Simulation summary

| compound | symmetry | case | functional | remark | result |
|---|---|---|---|---|---|
| monoclinic Ga6S5Se | Cm, #8 | 2D form, layer count 1 | PBE+D3(BJ) | - | cleavage energy E_cl 0.29 J/m2 |
| rhombohedral Cu6Zn | R-3m, #166 | (11-20) surface plane, 3.8-Å-thick slab | WC | doubtful: it includes the strain energy of another functional's geometry | surface energy 2.16 J/m2 |
| tetragonal AsGa2N | P-4m2, #115 | neutral arsenic vacancy, supercell size: 32 atoms, reference: pure elements | GGA-PBEsol | - | defect formation enthalpy ΔH_f -0.27 eV |
| cubic In3N4Y | Pm-3m, #221 | neutral nitrogen vacancy (next to 4 In and 2 Y), 32-atom supercell | r2SCAN meta-GGA | - | mean radial displacement of the defect's first coordination shell (positive outward) 0.027 Å; largest displacement magnitude among host-lattice atoms 0.055 Å |